According to r²SCAN, a neutral Ta vacancy in Ta4GeC3 (P-43m) (64-atom cell) has a mean radial displacement of the defect's first coordination shell (positive outward) of 0.195 Å and a maximum atomic displacement in the host lattice of 0.363 Å.

According to GGA-PBEsol, the RuCuAl₄ (100) surface (No. 97) (11.9-Å-thick slab) has a density of states within about 0.2 eV of the Fermi energy of 0.514 states/eV per atom.

According to r²SCAN+SOC, Hᵢ⁰ in PtTl₂ (No. 140) (24-atom host supercell) has a density of states within about 0.4 eV of the Fermi energy of 0.402 states/eV per atom.

At the GGA-PBE level, a sheet of GeBiSbSe₄ shows a mean nearest-neighbour distance of 2.842 Å, an out-of-plane distance between the outermost atoms of 10.26 Å, a length of lattice vector a of 4.090 Å and an average distance between Se and its 3 nearest neighbours of 2.844 Å.